DFT results

Crystal; Symmetry; Case; Method; Calculated bandgap [eV]
TaNb2Mo3; P4/mmm, No. 123; (110) surface plane, 4.5-Å-thick slab; LDA; 0.0
Fe3Sn; -; thin (10-10)-oriented layer, approximately 9 Å thick, with Ga on the outermost Sn sites; HSE; 0.0